{"formula": "K6BiSbO8", "sg": "P2", "xc": "PBE", "atomic volume [Å³ per atom]": 17.5}
{"formula": "orthorhombic CoAuAg2", "sg": "Pmm2", "case": "ISPIN = 1", "xc": "LDA", "calculated energy gap [eV]": 0.00}
{"formula": "hexagonal ordered Ge0.5Si0.5C", "sg": "P-6m2", "case": "ordered P-6m2 structure with 50% unlike-atom pairs", "xc": "GFN1-xTB (tight binding)", "remark": "doubtful: it relaxed to a cell whose proportions differ from the given one's by over 8%", "atomic volume [Å³ per atom]": 17.6}
{"formula": "rhombohedral ordered GaP0.5Sb0.5", "sg": "R3m", "case": "-3% (0001) biaxial strain, out-of-plane dimension fixed", "xc": "LDA", "density of states within about 0.2 eV of the Fermi energy [states/eV per atom]": 0.044, "E_strained − E_unstrained [meV per atom]": 23.73, "mean in-plane stress σ_∥ (positive = tensile) [GPa]": -5.748}